First-principles data

tetragonal SrSi<sub>2</sub>(100) slab, thickness t = 6.6 Å; rev-vdW-DF2 (remark: doubtful: it includes the strain energy of another functional's geometry); surface energy 0.99 J/m2
CdCaF<sub>4</sub>(11-20) slab [R-3m], thickness t = 3.8 Å; PBE+D4; electron affinity 3.33 eV